Simulation summary

diamond cubic Si, Au at a substitutional site next to C at a substitutional site (Au_Si–C_Si), charge -1, spin 1, about C3v symmetry, nucleus: Si with 3 Si at 2.35 Å and 1 Au at 2.47 Å, 2.47 Å from the atom with the most spin, mean of 3 alike by r²SCAN on HSE06 geometries => atomic spin population (Voronoi partitioning) 0.255 electrons
TiN(100) (bare) versus OH-terminated a-SiO2 at 4.1 per nm², initial uptake of bis(cyclopentadienyl)dihydridomolybdenum after the inhibitor acetylacetone (enol) (100 Pa; a full layer wherever it stays), precursor gas at 10 Pa by transition-state theory on optB88-vdW//r²SCAN+rVV10 (no better than guessing on published processes) (remark: r2SCAN+rVV10 missed its lab check on sticking probabilities; first steps on ideal surfaces, not a film's selectivity; one patch of a glass that a learned potential made; the slab has a lower form; this approach missed its lab check on selectivity; uptake on SiO2 may be too high; uptake on TiN(100) may be too low) => log10(rate on TiN(100) / rate on SiO2) at 350 °C -39.1